HISS predicts that interstitial H near the interface of monoclinic HfO2(001) on amorphous SiO2 (1.5 Å into the amorphous SiO2 from interface 1, bonded to 1 O at charge +1, bonded to 1 Hf + 1 Si at charge -1) (remark: one site in one model; the same calculation in HSE06 missed its lab check) has a +1/-1 transition energy with respect to the valence-band top of monoclinic HfO$_2$ of 4.66 eV.